Relaxed structures from a DFT study of interstitial Pt in Bi3SbTe6 (R-3m)

They can include metastable forms and reference structures, such as a clean host or a free molecule. Learned potentials proposed many of the starting structures, and made any amorphous part.

A periodic cell (Bi18PtSb6Te36, charge +3, net moment 1 μB), relaxed in DD-RSH-CAM:
61
Lattice="-4.3691 -2.5225 -10.4233 8.7383 5.045 -10.4233 0 -15.1351 0" pbc="T T T"
Sb 4.34 -7.534 -18.753
Bi 4.421 -0.063 -18.82
Te 4.331 -10.018 -17.059
Te 2.228 -6.284 -17.098
Te 4.389 -2.53 -17.061
Te 1.995 1.151 -17.142
Te 4.41 2.546 -14.279
Te 2.252 -8.797 -14.21
Te 6.512 -8.758 -14.213
Te -0.003 -5.066 -14.211
Te 4.329 -5.071 -14.174
Te 6.614 -1.219 -14.211
Te 0.005 -12.8 -14.124
Te 2.022 -1.162 -14.125
Bi 2.282 -11.339 -12.484
Bi 0.03 -7.601 -12.482
Sb 4.357 -7.524 -12.517
Bi -2.155 -3.858 -12.454
Bi 6.539 -3.741 -12.481
Bi 4.428 0.079 -12.485
Bi 6.597 3.809 -12.531
Bi -2.235 -11.371 -12.426
Bi 2.141 -3.817 -12.426
Sb 0.004 -15.13 -12.201
Te 4.38 -10.066 -10.492
Te 6.579 1.258 -10.493
Te -2.209 -13.869 -10.356
Te 0.019 -10.121 -10.426
Te -2.186 -6.301 -10.425
Te 2.185 -6.306 -10.425
Te 6.556 -6.31 -10.424
Te -0.009 -2.546 -10.357
Te 4.351 -2.49 -10.424
Te 2.185 1.262 -10.424
Sb 4.367 2.519 -8.646
Bi -0.058 -12.691 -8.364
Bi -2.169 -8.87 -8.368
Bi 2.229 -8.795 -8.424
Bi 6.526 -8.754 -8.396
Bi 4.34 -5.01 -8.367
Bi 2.089 -1.272 -8.365
Bi 6.606 -1.241 -8.424
Sb 0.013 -5.088 -8.331
Bi -2.227 -1.285 -8.319
Te 2.348 -11.449 -6.724
Te 0.041 -7.541 -6.675
Te 4.367 0.189 -6.725
Te -2.244 -11.392 -6.638
Te 4.374 -7.545 -6.638
Te -2.142 -3.853 -6.637
Te 2.119 -3.814 -6.639
Te -0.039 -0.022 -6.57
Pt 4.37 2.523 -5.213
Te -0.02 -10.081 -3.789
Te 2.142 -6.327 -3.751
Te 0.04 -2.593 -3.79
Te 2.376 1.372 -3.707
Sb 0.031 -5.077 -2.096
Bi -0.05 -12.549 -2.029
Te 0.001 -7.567 -0.002
Te 0.001 0.001 -0.001

A periodic cell (Bi18PtSb6Te36, charge +2, net moment 2 μB), relaxed in DD-RSH-CAM:
61
Lattice="-4.3691 -2.5225 -10.4233 8.7383 5.045 -10.4233 0 -15.1351 0" pbc="T T T"
Sb 4.341 -7.555 -18.773
Bi 4.403 -0.052 -18.828
Te 2.055 1.186 -17.157
Te 4.338 -10.024 -17.075
Te 2.238 -6.311 -17.103
Te 4.38 -2.53 -17.054
Te 4.401 2.541 -14.273
Te 2.25 -8.796 -14.198
Te 6.514 -8.768 -14.198
Te 0.003 -5.06 -14.219
Te 4.347 -5.094 -14.169
Te 6.614 -1.219 -14.199
Te -0.007 -12.782 -14.146
Te 2.033 -1.181 -14.147
Bi 2.267 -11.342 -12.483
Bi 0.029 -7.584 -12.476
Sb 4.375 -7.537 -12.497
Bi 6.554 -3.75 -12.478
Bi 4.417 0.068 -12.483
Bi 6.586 3.803 -12.515
Bi -2.229 -11.356 -12.436
Bi -2.154 -3.839 -12.446
Bi 2.158 -3.819 -12.437
Sb -0.005 -0.003 -12.249
Te 4.367 -10.079 -10.478
Te 6.561 1.255 -10.478
Te -2.191 -13.866 -10.371
Te 0.013 -10.112 -10.425
Te -2.18 -6.313 -10.425
Te 2.185 -6.306 -10.425
Te 6.55 -6.298 -10.425
Te 0.004 -2.532 -10.371
Te 4.357 -2.5 -10.425
Te 2.185 1.262 -10.424
Sb 4.375 2.527 -8.597
Bi -0.047 -12.679 -8.366
Bi -2.184 -8.861 -8.372
Bi 2.213 -8.792 -8.413
Bi 6.524 -8.774 -8.405
Sb -0.004 -5.075 -8.35
Bi 4.342 -5.027 -8.373
Bi 2.104 -1.269 -8.366
Bi 6.6 -1.255 -8.414
Bi -2.215 -1.279 -8.334
Te 2.336 -11.43 -6.702
Te 0.024 -7.518 -6.68
Te -2.143 -3.843 -6.651
Te 2.12 -3.816 -6.651
Te 4.378 0.171 -6.702
Te -2.244 -11.391 -6.65
Te 4.369 -7.551 -6.631
Te -0.029 -0.017 -6.576
Pt 4.369 2.523 -5.213
Te -0.01 -10.082 -3.796
Te 0.032 -2.588 -3.775
Te 2.132 -6.301 -3.746
Te 2.317 1.337 -3.692
Sb 0.03 -5.056 -2.075
Bi -0.032 -12.559 -2.023
Te 0.001 -7.567 -0.001
Te 0.001 0.001 -0.002

A periodic cell (Bi18PtSb6Te36, charge +1, net moment 1 μB), relaxed in DD-RSH-CAM:
61
Lattice="-4.3691 -2.5225 -10.4233 8.7383 5.045 -10.4233 0 -15.1351 0" pbc="T T T"
Sb 4.356 -7.568 -18.781
Bi 4.379 -0.059 -18.83
Te 4.351 -10.025 -17.088
Te 2.245 -6.326 -17.105
Te 2.044 1.179 -17.119
Te 4.372 -2.534 -17.047
Te -0.018 -12.741 -14.152
Te 2.239 -8.805 -14.197
Te 6.509 -8.779 -14.186
Te 0.01 -5.055 -14.226
Te 4.357 -5.106 -14.167
Te 2.064 -1.211 -14.154
Te 6.6 -1.225 -14.199
Te 4.376 2.527 -14.249
Bi 2.219 -11.352 -12.479
Bi 0.028 -7.567 -12.487
Sb 4.379 -7.556 -12.489
Bi 6.569 -3.759 -12.489
Bi 4.385 0.03 -12.48
Bi 6.57 3.794 -12.499
Bi -2.212 -11.34 -12.427
Bi -2.136 -3.821 -12.444
Bi 2.181 -3.812 -12.428
Sb -0.001 0 -12.294
Te -2.19 -13.872 -10.404
Te 0.005 -10.099 -10.424
Te 4.372 -10.083 -10.445
Te -2.188 -6.299 -10.425
Te 2.185 -6.306 -10.425
Te 6.559 -6.312 -10.424
Te -0.001 -2.528 -10.404
Te 4.365 -2.512 -10.425
Te 2.185 1.262 -10.424
Te 6.56 1.261 -10.445
Sb 4.372 2.524 -8.551
Bi -0.015 -12.642 -8.369
Bi -2.199 -8.852 -8.361
Bi 2.19 -8.799 -8.422
Bi 6.506 -8.791 -8.406
Sb -0.008 -5.056 -8.359
Bi 4.342 -5.045 -8.362
Bi 2.152 -1.26 -8.37
Bi 6.582 -1.272 -8.423
Bi -2.199 -1.27 -8.35
Te 2.305 -11.4 -6.695
Te 0.014 -7.505 -6.683
Te -2.138 -3.832 -6.664
Te 2.132 -3.807 -6.651
Te 4.388 0.128 -6.697
Te -2.23 -11.386 -6.65
Te 4.361 -7.557 -6.623
Te -0.005 -0.003 -6.6
Pt 4.369 2.523 -5.214
Te -0.002 -10.077 -3.803
Te 0.019 -2.587 -3.761
Te 2.126 -6.285 -3.744
Te 2.328 1.345 -3.73
Sb 0.015 -5.044 -2.067
Bi -0.008 -12.552 -2.021
Te 0.001 -7.567 -0.002
Te 0.001 0.001 -0.002

A periodic cell (Bi18PtSb6Te36), relaxed in DD-RSH-CAM with forces of up to 0.12 eV/Å left:
61
Lattice="-4.3691 -2.5225 -10.4233 8.7383 5.045 -10.4233 0 -15.1351 0" pbc="T T T"
Bi 4.368 -0.079 -18.834
Sb 3.988 -7.831 -18.687
Te 2.156 1.154 -17.113
Te 4.348 -10.21 -16.981
Te 2.11 -6.326 -16.978
Te 4.336 -2.539 -16.985
Te 0.02 -5.075 -14.252
Te 4.393 2.484 -14.259
Te 0.054 -12.698 -14.228
Te 2.229 -8.847 -14.232
Te 6.509 -8.839 -14.207
Te 4.379 -5.146 -14.203
Te 2.185 -1.29 -14.23
Te 6.645 -1.274 -14.194
Bi -2.166 -11.39 -12.519
Bi 2.215 -11.391 -12.485
Bi 0.022 -7.592 -12.484
Sb 4.37 -7.613 -12.51
Bi -2.145 -3.821 -12.478
Bi 2.194 -3.825 -12.487
Bi 6.607 -3.819 -12.487
Sb 0.07 -0.023 -12.52
Bi 4.398 -0.015 -12.482
Bi 6.562 3.741 -12.492
Te -2.094 -13.985 -10.518
Te 6.495 -6.387 -10.467
Te -2.152 -6.327 -10.459
Te 0.006 -2.534 -10.45
Te 2.222 1.228 -10.462
Te 6.588 1.205 -10.452
Te 0.016 -10.129 -10.42
Te 4.389 -10.121 -10.439
Te 2.208 -6.34 -10.436
Te -4.356 -2.558 -10.43
Te 4.386 -2.558 -10.427
Pt -2.665 -11.689 -9.165
Bi 2.201 -8.867 -8.386
Bi 6.499 -8.935 -8.373
Sb -0.001 -5.087 -8.432
Bi 4.291 -5.104 -8.372
Bi -2.18 -1.322 -8.367
Bi 2.153 -1.293 -8.406
Bi 6.548 -1.294 -8.367
Sb 4.371 2.476 -8.432
Bi 0.008 -12.692 -8.285
Bi -2.204 -8.852 -8.276
Te 2.323 -11.402 -6.665
Te 0.069 -7.489 -6.662
Te -2.113 -3.875 -6.695
Te 2.119 -3.825 -6.687
Te 4.369 0.042 -6.695
Te 4.378 -7.607 -6.597
Te 0.003 -0.087 -6.562
Te -2.118 -11.359 -6.54
Te 0.021 -10.126 -3.854
Te 2.179 -6.285 -3.799
Te 0.015 -2.582 -3.804
Te 2.256 1.276 -3.772
Bi 0.033 -12.62 -2.069
Sb 0.054 -5.043 -2.09
Te -0.003 -7.504 -0.088

A periodic cell (Bi18PtSb6Te36, charge +2), relaxed in DD-RSH-CAM:
61
Lattice="-4.3691 -2.5225 -10.4233 8.7383 5.045 -10.4233 0 -15.1351 0" pbc="T T T"
Sb 4.354 -7.549 -18.76
Bi 4.398 -0.071 -18.83
Te 4.345 -10.019 -17.076
Te 2.235 -6.302 -17.097
Te 4.38 -2.532 -17.055
Te 1.989 1.149 -17.108
Te 4.382 -12.603 -14.252
Te 2.244 -8.809 -14.211
Te 6.507 -8.77 -14.196
Te 0.004 -5.061 -14.219
Te 4.343 -5.086 -14.177
Te 6.6 -1.221 -14.213
Te -0.006 -12.756 -14.129
Te 2.056 -1.193 -14.131
Bi 2.231 -11.35 -12.478
Bi 0.035 -7.587 -12.497
Sb 4.363 -7.544 -12.508
Bi 6.555 -3.744 -12.498
Bi 4.394 0.042 -12.479
Bi 6.582 3.8 -12.51
Bi -2.217 -11.35 -12.419
Bi -2.137 -3.845 -12.445
Bi 2.168 -3.814 -12.421
Sb 0.007 0.005 -12.243
Te 4.383 -10.069 -10.458
Te 6.577 1.263 -10.459
Te -2.206 -13.874 -10.39
Te 0.01 -10.105 -10.425
Te -2.193 -6.29 -10.425
Te 2.186 -6.306 -10.425
Te 6.564 -6.321 -10.425
Te -0.012 -2.543 -10.391
Te 4.361 -2.506 -10.426
Te 2.185 1.262 -10.424
Sb 4.363 2.519 -8.598
Bi -0.024 -12.653 -8.37
Bi -2.186 -8.868 -8.352
Bi 2.203 -8.798 -8.43
Bi 6.508 -8.767 -8.407
Bi 4.336 -5.026 -8.354
Bi 2.138 -1.263 -8.372
Bi 6.589 -1.26 -8.433
Sb 0.007 -5.068 -8.339
Bi -2.21 -1.276 -8.339
Te 2.313 -11.417 -6.716
Te 0.027 -7.525 -6.673
Te -2.137 -3.842 -6.653
Te 4.376 0.143 -6.718
Te -2.23 -11.39 -6.636
Te 4.367 -7.551 -6.632
Te 2.128 -3.804 -6.638
Te -0.012 -0.008 -6.597
Pt 4.369 2.521 -5.214
Te -0.008 -10.078 -3.795
Te 2.135 -6.308 -3.752
Te 0.028 -2.592 -3.773
Te 2.383 1.375 -3.74
Sb 0.015 -5.062 -2.086
Bi -0.029 -12.54 -2.022
Te 0.001 -7.567 -0.002
Te 0.002 0.001 -0.002

A periodic cell (Bi18PtSb6Te36, charge +3, net moment 3 μB), relaxed in DD-RSH-CAM:
61
Lattice="-4.3691 -2.5225 -10.4233 8.7383 5.045 -10.4233 0 -15.1351 0" pbc="T T T"
Sb 4.333 -7.557 -18.769
Bi 4.407 -0.062 -18.82
Te 2.028 1.169 -17.171
Te 4.332 -10.03 -17.074
Te 2.237 -6.32 -17.095
Te 4.377 -2.533 -17.037
Te 4.412 2.546 -14.273
Te 2.254 -8.791 -14.207
Te 6.522 -8.766 -14.199
Te 0.006 -5.059 -14.235
Te 4.356 -5.097 -14.178
Te 6.622 -1.218 -14.207
Te -0.007 -12.798 -14.136
Te 2.022 -1.171 -14.137
Bi 2.268 -11.335 -12.497
Bi 0.035 -7.583 -12.487
Sb 4.379 -7.531 -12.504
Bi -2.148 -3.845 -12.454
Bi 6.558 -3.746 -12.487
Bi 4.425 0.064 -12.495
Bi 6.593 3.806 -12.509
Bi -2.232 -11.355 -12.449
Bi 2.157 -3.822 -12.449
Sb 0 0.001 -12.227
Te 4.357 -10.089 -10.481
Te 6.549 1.25 -10.479
Te -2.178 -13.861 -10.369
Te 0.005 -10.098 -10.426
Te -2.185 -6.302 -10.424
Te 2.185 -6.305 -10.425
Te 6.555 -6.31 -10.425
Te 0.013 -2.523 -10.369
Te 4.365 -2.513 -10.424
Te 2.185 1.262 -10.425
Sb 4.37 2.523 -8.622
Bi -0.055 -12.675 -8.354
Bi -2.188 -8.866 -8.362
Bi 2.213 -8.789 -8.4
Bi 6.519 -8.767 -8.395
Bi 4.335 -5.029 -8.363
Bi 2.103 -1.276 -8.353
Bi 6.603 -1.256 -8.4
Sb -0.008 -5.081 -8.346
Bi -2.222 -1.283 -8.34
Te 2.348 -11.44 -6.712
Te 0.015 -7.514 -6.671
Te -2.151 -3.846 -6.651
Te 4.378 0.186 -6.713
Te -2.251 -11.393 -6.642
Te 4.364 -7.553 -6.614
Te 2.117 -3.82 -6.642
Te -0.041 -0.022 -6.577
Pt 4.37 2.523 -5.213
Te -0.007 -10.079 -3.812
Te 2.133 -6.291 -3.754
Te 0.039 -2.582 -3.775
Te 2.342 -13.781 -3.678
Sb 0.037 -5.055 -2.079
Bi -0.036 -12.55 -2.03
Te 0.001 -7.567 -0.001
Te 0.001 0 -0.001

A periodic cell (Bi18PtSb6Te36), relaxed in HSE06 with forces of up to 0.10 eV/Å left:
61
Lattice="-4.3691 -2.5225 -10.4233 8.7383 5.045 -10.4233 0 -15.1351 0" pbc="T T T"
Sb 4.364 -7.612 -18.863
Bi 4.374 -0.061 -18.712
Te 4.441 -9.998 -17.112
Te 2.265 -6.401 -17.144
Te 4.367 -2.605 -17.033
Te 2.257 1.258 -16.977
Te 0.007 -12.721 -14.18
Te 2.295 -8.84 -14.164
Te 6.54 -8.806 -14.201
Te 0.025 -5.086 -14.21
Te 4.384 -5.117 -14.201
Te 2.13 -1.27 -14.183
Te 6.639 -1.234 -14.166
Te 4.401 2.498 -14.225
Bi -2.164 -11.388 -12.479
Bi 2.228 -11.383 -12.477
Bi 0.026 -7.594 -12.469
Sb 4.43 -7.564 -12.507
Bi -2.167 -3.821 -12.476
Bi 2.202 -3.818 -12.482
Bi 6.585 -3.818 -12.464
Sb 0.008 -0.041 -12.506
Bi 4.401 -0.017 -12.482
Bi 6.587 3.755 -12.508
Te 4.368 -10.035 -10.511
Te 2.221 -6.366 -10.452
Te -2.145 -6.337 -10.464
Te 6.587 -6.326 -10.46
Te 2.122 1.18 -10.47
Te 6.642 1.156 -10.518
Te -2.162 -13.908 -10.436
Te 0.019 -10.126 -10.428
Te -4.356 -2.562 -10.419
Te 0.018 -2.554 -10.438
Te 4.384 -2.558 -10.428
Pt 6.054 3.436 -9.159
Bi -0.077 -12.664 -8.382
Bi -2.208 -8.86 -8.418
Bi 2.167 -8.865 -8.379
Sb -0.002 -5.096 -8.439
Bi 4.369 -5.118 -8.419
Bi 2.139 -1.369 -8.383
Bi -2.184 -1.306 -8.398
Bi 6.551 -1.33 -8.379
Bi 6.547 -8.865 -8.284
Sb 3.965 2.245 -8.286
Te -2.264 -11.397 -6.716
Te -0.003 -7.52 -6.721
Te 2.141 -3.897 -6.717
Te -2.027 -3.835 -6.688
Te 2.121 -11.373 -6.585
Te 4.343 -7.595 -6.609
Te 4.357 -0.111 -6.587
Te -0.002 -0.046 -6.646
Te 0.02 -10.116 -3.785
Te 2.17 -6.327 -3.78
Te 0.054 -2.616 -3.778
Te 2.245 1.25 -3.777
Bi 0.017 -12.647 -2.053
Sb 0.076 -5.065 -2.089
Te 0.006 -7.575 -0.025
